Simulation summary

InP (F-43m) with Y on 3.12% of the In sites (6.1×10²⁰ cm⁻³), periodic array of neutral dopants, at the undoped r2SCAN+rVV10 lattice, no spin-orbit coupling
functional: r2SCAN
remark: not checked against measurements
center of the conduction-band Y d level relative to the valence band edge: 2.46 eV
lowest energy of the yttrium d level in the conduction band, referenced to the top of the valence band: 2.30 eV
upper edge of the Y d level in the conduction band relative to the VBM: 2.70 eV
fractional occupation of the Y d level in the conduction band: 0.0 %
Y-projected weight of the Y d resonance in the conduction band: 33 %

F-43m InAs host with yttrium incorporated at 3.12% of the indium lattice positions (5.6×10²⁰ cm⁻³), periodic array of neutral dopants, at the undoped r2SCAN+rVV10 lattice, no spin-orbit coupling
functional: LAK on r2SCAN geometries
remark: not checked against measurements
center of the conduction-band Y d level relative to the valence band edge: 2.42 eV
lowest energy of the yttrium d level in the conduction band, referenced to the top of the valence band: 2.27 eV
upper edge of the Y d level in the conduction band relative to the VBM: 2.68 eV
fractional occupation of the Y d level in the conduction band: 0.0 %
Y-projected weight of the Y d resonance in the conduction band: 37 %